Simulation summary

Substitutional N on the O site (NO) in m-HfO₂ (charge +2, spin 1/2, on the O site with 3 Hf at a mean 2.08 Å, about C1 symmetry, nucleus: O with 3 Hf at 2.06 to 2.15 Å, 2.6 Å from the atom with the most spin) was studied in PBEsol on HSE06 geometries (remark: the sign means little, as η is near 1), where its e²qQ/h for ¹⁷O equals 0.61 MHz.

Substitutional Ga on the Si site adjacent to substitutional C on the O site (GaSi–CO) in α-quartz SiO₂ (space group P3₂21, trigonal) (charge -1, spin 1, about C1 symmetry, nucleus: O with 2 Si at 1.62 to 1.63 Å, 2.75 Å from the atom with the most spin) was studied in r²SCAN on HSE06 geometries, where its e²qQ/h for ¹⁷O equals -4.70 MHz and its N↑ − N↓ in the atom's Voronoi cell equals 0.026 electrons.